{"formula": "intermetallic CoNiAl₂", "sg": "P4/mmm", "case": "at 6 GPa", "xc": "DFT-PBEsol", "V/N [Å^3/atom]": 11}